Calculated properties

rock-salt LiI by HSE06, corrected for spin-orbit coupling → calculated bandgap energy 4.9 eV; vs lab value: band gap 6.1 eV (NaCl structure)
Ca2Ge [Pnma], on the r2SCAN structure by G₀W₀@PBE → calculated bandgap energy 0.8 eV
Ba4Ga4SnSe12 [P-421c, No. 114] by DFT-r2SCAN → calculated bandgap energy 1.9 eV; vs lab value: band gap 2.16 eV (tetragonal)
Cs2HgSn3S8 [P212121, No. 19], on the r2SCAN+rVV10 structure by DFT-HSE06 → calculated bandgap energy 2.6 eV; vs lab value: band gap 2.72 eV (orthorhombic)
NiPS3 [C2/m, No. 12], on the r2SCAN+rVV10 structure by B3LYP → calculated bandgap energy 3.0 eV; vs lab value: band gap 1.6 eV (monoclinic, approximate)
PtS [P42/mmc, No. 131], on the r2SCAN structure by r2SCAN's gap plus its shift to 300 K, by r2SCAN's harmonic phonons, and in part a learned potential's expansion of a structure that it relaxed and DFT didn't → calculated bandgap energy 0.7 eV; vs lab value: optical gap 0.8 eV (tetragonal, B17, polycrystal)
gahnite (ZnAl2O4), on the r2SCAN structure by B3LYP → calculated bandgap energy 6.4 eV
lacunar spinel AlV4S8 [F-43m, No. 216] by HSE06+D3 → calculated bandgap energy 1.3 eV